First-principles data

With r²SCAN, we obtain for tetragonal W₂ZnCuSr₄O₁₂ in P4/m a calculated band gap of 0.3 eV.